| Crystal | System | Theory | Remark | E_rel (q = 0, from the q = -1 geometry) [eV] | Dimensionless Huang–Rhys coupling constant S for the defect relaxing in charge state 0 from its charge -1 geometry | Effective mode energy in charge state 0, one-dimensional 0/-1 configuration coordinate [meV] | E_rel (q = -1, from the q = 0 geometry) [eV] | Dimensionless Huang–Rhys coupling constant S for the defect relaxing in charge state -1 from its charge 0 geometry | Effective mode energy in charge state -1, one-dimensional 0/-1 configuration coordinate [meV] |
|---|---|---|---|---|---|---|---|---|---|
| monoclinic hafnium dioxide | lanthanum-vacancy pair (LaHf–VO), O site, CN = 3 (Hf), d_avg = 2.08 Å, M = 1 μB (q = 0), 0 μB (q = -1) | HSE06 | such values missed their lab check | 0.96 | 28 | 28 | 0.91 | 27 | 26 |